First-principles data

Within DFT (PBEsol), W3Mo3Al2 (space group Pmm2) is found to have a bulk modulus B_0 of 254 GPa.
A Ta_Ti center in TiV3In2C2 (space group P3m1, trigonal) (on 1 of 4 sublattice sites) was studied in mBEEF, where its DOS within ~0.4 eV of E_F equals 0.607 states/eV per atom.
N substituting for P in MgP2H10O10 (space group P-1) (1 in 4) was studied in HSE06+D3, where its theoretical largest energy gap near the Fermi level equals 7.057 eV and its theoretical energy of the lowest unoccupied state relative to the highest occupied state equals 7.057 eV.
A Ru_Fe center in FePd6In (space group P4/mmm, tetragonal) (on 1 of 4 sublattice sites) was studied in PET-OMat-S (machine-learned potential), where its substitution energy E_sub equals 1.13 eV.
Within r2SCAN meta-GGA, TaAl (10-10) (space group P6_3/mmc, hexagonal) (d_slab = 12.6 Å) is found to have an average nearest-neighbor distance of 2.811 angstrom, a z_max − z_min of the slab's atomic positions of 11.40 angstrom and a separation of the closest pair of atoms of 2.781 angstrom.
ordered AlP0.6Sb0.4 (space group Imm2, orthorhombic) was studied in PET-OMAD-S (machine-learned potential), where its Debye temperature from elastic constants equals 379.5 K.
Within r2SCAN meta-GGA, Ga4AlBN4BiSb (space group Cm, monoclinic) is found to have an E_f of -0.04 eV per atom.
Within vdW-DF2, Cd substituting for Mg in MgScCu2 (space group Fm-3m) (1 in 8) (remark: doubtful: it includes the strain energy of another functional's geometry) is found to have a substitution energy E_sub of 0.24 eV.
Within r²SCAN+SOC, MgLaCu2 (space group P6_3/mmc, hexagonal) is found to have a DOS within ~0.2 eV of E_F of 0.714 states/eV per atom.
Within rev-vdW-DF2, ZrPtSe2Te2 (space group Cm, monoclinic) is found to have a DOS within ~0.2 eV of E_F of 0.264 states/eV per atom.
Within vdW-DF-cx, SrMg2As2 (11-20) (space group P-3m1, trigonal) (d_slab = 4.4 Å) is found to have a conduction band minimum below the vacuum level of 2.43 eV.
La2O3 (0001) (space group R-3c, rhombohedral) (d_slab = 5.1 Å) was studied in PBEsol+D3(BJ) (remark: doubtful: it includes the strain energy of another functional's geometry), where its surface energy σ equals 1.40 J/m².
A sheet of Ga6Se5S (space group Cm) (2 layers) was studied in r²SCAN+D3(BJ) (remark: doubtful), where its electron effective mass equals 0.19 m₀.
Within MS0, a free-standing 2D crystal of GeI2 (space group P6_3mc, hexagonal) (thickness of 4 layers) is found to have a reciprocal of the direction-averaged inverse hole effective mass of 1.339 m₀.
A Va_Zr^× center in ZrVO4 (space group P2/c, monoclinic) (24-atom host supercell, chemical potentials taken from the elemental phases) was studied in vdW-DF-cx (remark: doubtful: it includes the strain energy of another functional's geometry), where its defect formation energy equals 7.47 eV.
LaYBi (100) (space group P4/nmm, tetragonal) (d_slab = 11.5 Å) was studied in r²SCAN+SOC (remark: doubtful: it includes the strain energy of another functional's geometry), where its surface energy σ equals 0.94 J/m².